## a-InGaZnO₄ (low density, 5.24 g/cc), Ga atom (bonded to 4 O at 1.82 to 1.88 Å) (the higher in coupling of 2 such), defect-free, quenched sample 3
LAK on r2SCAN geometries results
remark: such values missed their lab check; a learned potential made the glass
⁷¹Ga NMR quadrupolar coupling parameter C_Q: 15.7 MHz